First-principles data

1. cubic Y2O3 in Ia-3, #206, Sn(Y), site 8a at 0 0 0, in the growth that favours it most: r2SCAN with HSE06 band edges charge-state +1 formation energy (E_F at the VB maximum) -2.57 eV, charge-state 0 formation energy (E_F at the VB maximum) 1.84 eV, charge-state -1 formation energy (E_F at the VB maximum) 5.45 eV, charge-state -2 formation energy (E_F at the VB maximum) 10.80 eV, charge-state -3 formation energy (E_F at the VB maximum) 16.26 eV
2. Cd3TeS2 in Fdd2, interstitial H, in the growth that favours it most: r2SCAN+rVV10 with HSE06 band edges charge-state +1 formation energy (E_F at the VB maximum) 0.53 eV, charge-state -1 formation energy (E_F at the VB maximum) 3.45 eV
3. ScLi2IO6 in R3, #146, N(O), site 9b at 0.01 0.38 0.45, in equilibrium with the phases into which the crystal would decompose: r2SCAN with HSE06 band edges charge-state +1 formation energy (E_F at the VB maximum) 3.92 eV, charge-state 0 formation energy (E_F at the VB maximum) 5.57 eV, charge-state -1 formation energy (E_F at the VB maximum) 8.34 eV
4. InGaAlSb3 in Imm2, Si on Al's site, in the growth that favours it most: r2SCAN+rVV10 with HSE06 band edges charge-state +1 formation energy (E_F at the VB maximum) 0.35 eV, charge-state 0 formation energy (E_F at the VB maximum) 1.29 eV, charge-state -1 formation energy (E_F at the VB maximum) 2.44 eV
5. SnAu3P7 in P21/m, #11, V(Au), site 2e at 0.07 0.25 0.32, in the growth that favours it most: r2SCAN with HSE06 band edges charge-state 0 formation energy (E_F at the VB maximum) 0.62 eV, charge-state -1 formation energy (E_F at the VB maximum) 0.63 eV
6. InBi2AgS5 in Cmc21, #36, Dy(Bi), site 4a at 0 0.35 0.28, in the growth that favours it most: r2SCAN with HSE06 band edges (remark: further charges may be stable) charge-state +2 formation energy (E_F at the VB maximum) 0.68 eV, charge-state 0 formation energy (E_F at the VB maximum) 0.59 eV, charge-state -2 formation energy (E_F at the VB maximum) 3.92 eV
7. BeCu2SiS4 in I-42m, #121, H(i), in the growth that favours it most: r2SCAN with HSE06 band edges charge-state +1 formation energy (E_F at the VB maximum) 1.16 eV, charge-state 0 formation energy (E_F at the VB maximum) 3.18 eV, charge-state -1 formation energy (E_F at the VB maximum) 3.24 eV
8. ZnTiB2O6 in P21/c, #14, Pr(Zn), in the growth that favours it most: r2SCAN with HSE06 band edges (remark: further charges may be stable) charge-state +1 formation energy (E_F at the VB maximum) -2.02 eV, charge-state 0 formation energy (E_F at the VB maximum) 1.44 eV